Calculated properties

LDA gives Mg4 Se1 Te3 (space group P3m1, No. 156) a computed band gap of 1.7 eV.
PBEsol predicts that C2 Ta1 Zr1 (space group R-3m, No. 166) (remark: without LO-TO splitting) has a highest zone-center phonon of 696 cm-1.
r2SCAN predicts that Cu2TlSe2 (space group I4/mmm) has a density of states within about 0.2 eV of the Fermi level of 0.466 states/eV per atom.
PBEsol gives Ag1 Cu1 In4 (space group I422, No. 97) a lattice constant a of 6.774 Å, a lattice constant c of 5.347 Å, a density of 8.535 g/cm³ and a mean distance to the nearest neighbour of 2.812 Å.